r2SCAN+U gives orthorhombic NpCsSbO6 in Imma, No. 74 a computed band gap of 1.90 eV.
r2SCAN+U gives kroehnkite Na2Cu(SO4)2·2H2O a computed band gap of 2.45 eV.
r²SCAN predicts that BaAu4Sn6 in P-6m2 has a computed band gap of 0.00 eV.
r²SCAN predicts that cubic intermetallic HoPtBi in F-43m, No. 216 (remark: 4f levels left out) has a computed band gap of 0.00 eV.
HSE06 predicts that monoclinic Cs2Rb2IrO4 (cesium rubidium iridium oxide) in C2/m, No. 12 has a computed band gap of 2.21 eV.
HSE06 gives monoclinic Li3Ba2US6 (lithium barium uranium sulfide) in C2/m, No. 12 a computed band gap of 2.81 eV.
r²SCAN gives monoclinic NaAg5F6 (sodium silver fluoride) in C2/m, No. 12 a computed band gap of 0.36 eV.
r²SCAN predicts that Cs2CaSnF6 in Fm-3m has a computed band gap of 4.56 eV.
HSE06 predicts that trigonal NaLiHfBr6 (sodium lithium hafnium bromide) in P-31c, No. 163 has a computed band gap of 4.39 eV.
r2SCAN+rVV10 gives cubic LaY3Se4 (lanthanum yttrium selenide) in Pm-3m, No. 221 a computed band gap of 0.00 eV.
HSE06 gives YTiNbO6 in P-31c a computed band gap of 4.93 eV.
r²SCAN gives Sc4Au2In5 in P2/m a computed band gap of 0.00 eV.
HSE06 predicts that monoclinic KCeRhS3 (potassium cerium rhodium sulfide) in P21/m, No. 11 has a computed band gap of 0.00 eV.
r2SCAN+rVV10 predicts that triclinic Pr7C3I10 in P-1, No. 2 (remark: 4f levels left out) has a computed band gap of 0.00 eV.
HSE06 gives tetragonal NpPu4O10 (neptunium plutonium oxide) in I4/m, No. 87 a computed band gap of 2.26 eV.
HSE06 gives monoclinic TeO2 in C2, No. 5 a computed band gap of 4.32 eV. As measured, TeO2 (amorphous) has an optical gap of 3.79 eV (UV optical absorption).
HSE06 gives orthorhombic YbNi5Si3 (ytterbium nickel silicide) in Pnma, No. 62 a computed band gap of 0.00 eV.
HSE06 predicts that triclinic Fe3F8·2H2O in P-1, No. 2 has a computed band gap of 1.32 eV.
HSE06 gives monoclinic Tl3Er2ScTe6 (thallium erbium scandium telluride) in C2/m, No. 12 (remark: 4f levels left out) a computed band gap of 0.80 eV.
r²SCAN gives hexagonal VTiGeC in P-6m2, No. 187 a computed band gap of 0.00 eV.
HSE06 gives monoclinic Mo2O13P3 in Cc, No. 9 a computed band gap of 1.54 eV.
r²SCAN gives La3Cu4Zn2 in C2/m a computed band gap of 0.00 eV.
HSE06 predicts that triclinic TlHgMn2Cl8 (thallium mercury manganese chloride) in P-1, No. 2 has a computed band gap of 0.48 eV.
HSE06 gives cubic Tl6TaVS8 (thallium tantalum vanadium sulfide) in P-43m, No. 215 a computed band gap of 2.77 eV.